formula	theory	remark	log10 of an upper bound on the rate constant in s⁻¹ (300 °C, in 100 Pa of N2)
gas-phase reaction BH2I → BHI + H	a collision-limit estimate on r2SCAN-D4//PBE0-D3(BJ) with Lindemann falloff	not checked against measurements	-25.4
gas-phase reaction cyclo[CH(CH2CH3)CH2CH2CH2CH2] → cyclo[CH2CH2CH2CH2CH] + C2H5	a collision-limit estimate on r2SCAN-D4//PBE0-D3(BJ) with Lindemann falloff	not checked against measurements	-8.0